Relaxed structures from a DFT study of N on O's site next to O on N's site in Si2N2O (Cmc21)

They can include metastable forms, forms that only their symmetry keeps from distorting, and reference structures, such as a clean host or a free molecule. Many lattices were held, and may come from another functional. Learned potentials proposed many of the starting structures, and made any amorphous part.

A supercell with the defect (64 N, 32 O and 64 Si atoms, charge -1, net moment 1 μB), relaxed in HSE06:
160
Lattice="4.4423 8.2515 -9.7118 -4.4423 -8.2515 -9.7118 -13.327 -2.7505 0" pbc="T T T"
N -2.077 -0.702 -18.637
Si -11.796 -3.649 -16.988
Si -1.53 -0.89 -16.983
Si -10.502 -0.847 -17.048
Si -7.328 -0.821 -17.001
O -8.907 -1.122 -16.83
N -13.326 -4.083 -16.717
N -11.358 -2.097 -16.271
N -2.62 -2.06 -16.252
N -6.413 -2.069 -16.233
N -6.942 0.685 -16.234
N -1.97 0.663 -16.246
Si -10.433 -4.68 -14.57
Si -11.755 -1.95 -14.613
Si -6.029 -1.917 -14.561
Si -2.898 -1.908 -14.582
Si -10.472 0.809 -14.584
Si -7.323 0.837 -14.561
Si -1.565 0.813 -14.596
Si -7.31 -4.68 -14.548
O -4.468 -1.593 -14.28
O -8.9 1.146 -14.339
O 0.006 1.14 -14.332
O -8.868 -4.367 -14.245
N -10.821 -6.187 -13.806
N -11.36 -3.437 -13.818
N -6.385 -3.431 -13.809
N -2.493 -3.412 -13.82
N -10.841 -0.696 -13.827
N -6.952 -0.673 -13.809
N -1.971 -0.673 -13.814
N -6.417 2.087 -13.791
N -2.483 2.067 -13.817
Si -11.75 -3.579 -12.156
Si -2.851 -3.551 -12.151
Si -10.464 -0.834 -12.156
Si -1.575 -0.812 -12.155
Si -2.873 1.926 -12.151
Si -10.451 -6.327 -12.14
Si -7.299 -6.329 -12.128
Si -6.002 -3.572 -12.14
Si -7.315 -0.818 -12.136
Si -6.036 1.955 -12.117
Si -1.577 4.669 -12.145
Si 1.571 4.665 -12.146
O -8.876 -6.635 -11.887
O -13.328 -3.882 -11.913
O -4.423 -3.873 -11.908
O -8.888 -1.141 -11.903
O -4.455 1.639 -11.904
O -0.005 4.351 -11.91
N -11.366 -7.577 -11.383
N -15.201 -7.52 -11.408
N -10.843 -4.826 -11.38
N -6.915 -4.82 -11.381
N -11.368 -2.079 -11.386
N -6.393 -2.066 -11.384
N -2.491 -2.048 -11.384
N -10.841 0.669 -11.388
N -6.94 0.688 -11.376
N -1.956 0.688 -11.383
N -2.488 3.427 -11.384
N 1.939 6.169 -11.384
N -6.412 3.465 -11.34
Si -16.614 -9.371 -10.061
Si -6.091 -7.493 -9.668
Si -14.858 -7.358 -9.713
Si -11.725 -7.416 -9.71
Si -10.45 -4.669 -9.714
Si -7.303 -4.677 -9.712
Si -11.742 -1.928 -9.716
Si -6.022 -1.922 -9.711
Si -2.872 -1.891 -9.716
Si -10.468 0.824 -9.712
Si -7.318 0.822 -9.701
Si -1.566 0.838 -9.716
Si -6.006 3.555 -9.668
Si -2.867 3.57 -9.713
Si -1.606 6.317 -9.716
Si 1.537 6.302 -9.708
O -13.29 -7.062 -9.461
O -8.877 -4.338 -9.492
O -4.449 -1.589 -9.476
O -8.893 1.142 -9.48
O 0.011 1.142 -9.485
O -4.433 3.874 -9.477
O -0.04 6.605 -9.503
O -4.499 -7.391 -9.328
N -15.331 -8.854 -8.992
N -11.375 -8.923 -8.957
N -6.949 -6.181 -8.952
N -6.386 -3.432 -8.958
N -2.468 -3.381 -8.958
N -10.826 -0.689 -8.955
N -6.956 -0.694 -8.954
N -1.952 -0.658 -8.95
N -6.363 2.03 -8.95
N 1.91 4.793 -8.962
N -10.809 -6.175 -8.949
N -11.37 -3.431 -8.95
N -2.471 2.078 -8.946
O -6.809 4.694 -8.851
N -1.984 4.825 -8.946
Si -10.459 -6.32 -7.27
Si -7.31 -6.345 -7.273
Si -11.75 -3.572 -7.278
Si -6.016 -3.58 -7.286
Si -2.858 -3.571 -7.291
Si -10.464 -0.817 -7.279
Si -7.316 -0.826 -7.278
Si -1.569 -0.822 -7.281
Si -5.985 1.913 -7.271
Si -2.862 1.912 -7.277
Si -1.603 4.668 -7.277
Si 1.532 4.68 -7.283
O -13.323 -3.901 -7.054
O -4.436 -3.883 -7.067
O -4.417 1.521 -7.06
O -0.039 4.303 -7.056
O -8.891 -6.628 -7.025
O -8.89 -1.136 -7.028
N -15.29 -7.582 -6.542
N -10.842 -4.815 -6.509
N -6.931 -4.823 -6.531
N -11.378 -2.067 -6.519
N -6.395 -2.074 -6.529
N -2.487 -2.066 -6.524
N -10.847 0.693 -6.538
N -6.924 0.673 -6.524
N -1.921 0.685 -6.518
N -6.269 3.427 -6.527
N -2.528 3.427 -6.516
Si -7.308 -4.682 -4.86
Si -6.017 -1.924 -4.859
Si -2.865 -1.927 -4.852
Si -7.306 0.836 -4.859
Si -10.451 0.861 -4.877
Si -10.465 -4.661 -4.835
Si -11.738 -1.912 -4.841
Si -1.558 0.822 -4.843
O -8.883 -4.365 -4.615
O -4.441 -1.607 -4.62
O 0.013 1.144 -4.599
O -8.877 1.155 -4.618
N -11.356 -3.407 -4.061
N -6.394 -3.431 -4.104
N -2.498 -3.44 -4.107
N -10.812 -0.652 -4.126
N -6.933 -0.678 -4.103
N -1.947 -0.684 -4.09
N -2.476 2.064 -4.087
Si -10.432 -0.799 -2.462
Si -11.765 -3.521 -2.376
Si -7.306 -0.829 -2.434
Si -1.579 -0.835 -2.413
O -13.332 -3.892 -2.182
O -8.878 -1.162 -2.2
N -6.409 -2.082 -1.677
N -11.454 -1.965 -1.707
N -1.953 0.673 -1.653
